| formula | case | functional | remark | thermodynamic charge-state transition energy (+1/-1) from the valence band top of InAs [eV] |
|---|---|---|---|---|
| arsenic vacancy (V_As) close to the interface of indium-terminated InAs(001) with HfO<sub>2</sub> | site 5.0 Å inside InAs from interface 1, where the upper (001) face of InAs, terminated by cations, meets HfO<sub>2</sub>, with 4 In nearest neighbours | TASK | one site in one model; the same calculation in HSE06 missed its lab check | 0.47 |